DFT results

Q: What does r2SCAN meta-GGA give for Zr₅SbP₂ (space group I4/mcm)?
A: The maximum ρλ over the transport axes is 35.6 ×10⁻¹⁶ Ω m².

Task: estimate the r2SCAN meta-GGA result for VMn2Pd9 (space group P4/mmm).
Answer: maximum ρλ over the transport axes 20.6 ×10⁻¹⁶ Ω m² and current spin polarization 10 %

Task: estimate the r2SCAN meta-GGA result for PdPt₆Sb (space group P4/mmm).
Answer: maximum ρλ over the transport axes 9.28 ×10⁻¹⁶ Ω m²

Q: What does r2SCAN meta-GGA give for LaRh₂B₂ (space group Fddd)?
A: The maximum ρλ over the transport axes is 24.5 ×10⁻¹⁶ Ω m².

Task: estimate the r2SCAN meta-GGA result for VRhPdAu (space group P4mm).
Answer: maximum ρλ over the transport axes 25.8 ×10⁻¹⁶ Ω m²

Q: What does r2SCAN+rVV10 give for Ti₂IrTe₆ (space group C2/m)?
A: The maximum ρλ over the transport axes is 452 ×10⁻¹⁶ Ω m².

Task: estimate the r2SCAN meta-GGA result for SrFe₃Ge₂ (space group P6₃/mmc).
Answer: maximum ρλ over the transport axes 78.4 ×10⁻¹⁶ Ω m²

Task: estimate the r2SCAN+rVV10 result for ordered YTe₀.₇₅Se₀.₂₅ (space group R3̄m).
Answer: maximum ρλ over the transport axes 38.6 ×10⁻¹⁶ Ω m²

Q: What does r2SCAN meta-GGA give for W₂RhIr₉ (space group P4/mmm)?
A: The maximum ρλ over the transport axes is 17.7 ×10⁻¹⁶ Ω m².

Q: What does r2SCAN meta-GGA give for LaFeZn₁₁ (space group C2/m)?
A: The maximum ρλ over the transport axes is 36.1 ×10⁻¹⁶ Ω m².

Q: What does r2SCAN meta-GGA give for VNi₇As₂ (space group I4/mmm)?
A: The maximum ρλ over the transport axes is 58.2 ×10⁻¹⁶ Ω m².

Task: estimate the r2SCAN meta-GGA result for Sr₃Pt₄Ga₂ (space group C2/m).
Answer: maximum ρλ over the transport axes 42.8 ×10⁻¹⁶ Ω m²

Task: estimate the r2SCAN meta-GGA result for BaAuIn₂Sn (space group Imm2).
Answer: maximum ρλ over the transport axes 33.7 ×10⁻¹⁶ Ω m²

Q: What does r2SCAN meta-GGA give for Y5RhSe4 (space group I4/mmm)?
A: The maximum ρλ over the transport axes is 75.2 ×10⁻¹⁶ Ω m².

Task: estimate the r2SCAN meta-GGA result for Y₂Pt₃GaGe₄ (space group P4̄m2).
Answer: maximum ρλ over the transport axes 66.6 ×10⁻¹⁶ Ω m²

Q: What does r2SCAN meta-GGA give for Cr₂CoRh₉ (space group P4/mmm)?
A: The maximum ρλ over the transport axes is 7.76 ×10⁻¹⁶ Ω m² and the current spin polarization is 18 %.

Task: estimate the r2SCAN meta-GGA result for Fe5Co2 (space group C2/m).
Answer: maximum ρλ over the transport axes 11.2 ×10⁻¹⁶ Ω m² and current spin polarization 70 %

Q: What does r2SCAN meta-GGA give for Sr₆Ag₅Au (space group Cmmm)?
A: The maximum ρλ over the transport axes is 13.1 ×10⁻¹⁶ Ω m².

Task: estimate the r2SCAN meta-GGA result for BaMg₄Cu (space group Pmma).
Answer: maximum ρλ over the transport axes 36.0 ×10⁻¹⁶ Ω m²

Task: estimate the r2SCAN meta-GGA result for LaRhPdIn (space group P6̄m2).
Answer: maximum ρλ over the transport axes 25.9 ×10⁻¹⁶ Ω m²

Q: What does r2SCAN meta-GGA give for SmCoGa₄ (space group Cmcm)?
A: The maximum ρλ over the transport axes is 38.6 ×10⁻¹⁶ Ω m².

Q: What does r2SCAN meta-GGA give for Y₂Pt₄ZnSi₃ (space group P4̄m2)?
A: The maximum ρλ over the transport axes is 29.4 ×10⁻¹⁶ Ω m².

Task: estimate the r2SCAN meta-GGA result for NbW₂Ir₃ (space group P4/mmm).
Answer: maximum ρλ over the transport axes 13.7 ×10⁻¹⁶ Ω m²

Task: estimate the r2SCAN meta-GGA result for Zr₅NbFe₄ (space group P4/mmm).
Answer: maximum ρλ over the transport axes 61.2 ×10⁻¹⁶ Ω m²

Q: What does r2SCAN meta-GGA give for delta-WN (space group P6̄m2)?
A: The maximum ρλ over the transport axes is 5.34 ×10⁻¹⁶ Ω m².

Task: estimate the r2SCAN meta-GGA result for Sc₅Pt₄Si₆ (space group Immm).
Answer: maximum ρλ over the transport axes 76.6 ×10⁻¹⁶ Ω m²

Task: estimate the r2SCAN meta-GGA result for EuMgPd (space group Pnma).
Answer: maximum ρλ over the transport axes 25.7 ×10⁻¹⁶ Ω m² and current spin polarization -16 %

Task: estimate the r2SCAN meta-GGA result for La₄Ru₂Pt (space group Cc).
Answer: maximum ρλ over the transport axes 54.5 ×10⁻¹⁶ Ω m²

Q: What does r2SCAN meta-GGA give for Ti₂InB₂ (space group Cmmm)?
A: The maximum ρλ over the transport axes is 21.4 ×10⁻¹⁶ Ω m².

Q: What does r2SCAN meta-GGA give for BaPt₂SnSb (space group P4/nmm)?
A: The maximum ρλ over the transport axes is 27.8 ×10⁻¹⁶ Ω m².

Task: estimate the r2SCAN meta-GGA result for CoIrGe (space group Pnma).
Answer: maximum ρλ over the transport axes 20.3 ×10⁻¹⁶ Ω m² and current spin polarization 22 %

Task: estimate the r2SCAN meta-GGA result for Zr₂FeNiIr₂Al₂ (space group P4̄m2).
Answer: maximum ρλ over the transport axes 25.3 ×10⁻¹⁶ Ω m²